[transition-state theory on rev-vdW-DF2//r²SCAN+rVV10] pristine Ru(0001), reaction Hf(OtBu)4 → C16H35HfO4* + H* (by C-H scission; Hf(OtBu)4 = tetrakis(tert-butoxo)hafnium) at a full inhibitor layer of pyridine (bound by pyridine → pyridine*; 2.5 per nm²), 1.57 nm² periodic slab, gas held at 10 Pa (remark: not checked against measurements; the inhibitors move aside, over an unknown barrier; with estimated vibrations): Arrhenius activation energy of the reaction from the adsorbed state (250 °C) = 1.71 eV, log10 of the rate constant of the reaction from the adsorbed state in s⁻¹ (250 °C) = -5.1, log10 of the reverse rate constant in s⁻¹ (250 °C) = 5.8, log10 of the reaction probability per collision (250 °C) = -17.6